Computed values

baddeleyite-type HfO₂, Sc_Hf-F_O, charge -1, spin 1/2, on the O site with 3 Hf at a mean 2.08 Å, about C1 symmetry, nucleus: Hf with 7 O at 2.05 to 2.24 Å, 3.39 Å from the atom with the most spin; HSE06 (remark: hardly checked against measurements for such a metal; the orbital term is left out, and may be large; the isotropic part lacks core polarization); ¹⁷⁷Hf isotropic hyperfine parameter a_iso 19.5 MHz; ¹⁷⁷Hf dipolar HFC A_dip (A∥ = A_iso + 2A_dip) -0.99 MHz